* tetragonal LiSrGaP2 in I-4m2, no. 119, uniaxial strain ε = +2% along [110]: PBEsol strain energy 1.832 meV per atom, uniaxial stress (tension positive) 1.557 GPa
* ScZnAlO4 in R3m, -1% biaxial strain in the (0001) plane: rigid-ion Morse (force field) strain energy 2.039 meV per atom, half-trace of the in-plane stress tensor (compression negative) -3.144 GPa